Computed values

HSE06 run on ScSbO4 (No. 65) finished: calculated band gap = 3.54 eV
r2SCAN run on Zr5As2Te4 (No. 166) finished: calculated band gap = 0.00 eV
DD-RSH-CAM with spin-orbit coupling run on InGa2As3 (No. 9) finished: calculated band gap = 1.03 eV
HSE06 run on BiGaO3 (No. 54) finished: calculated band gap = 3.08 eV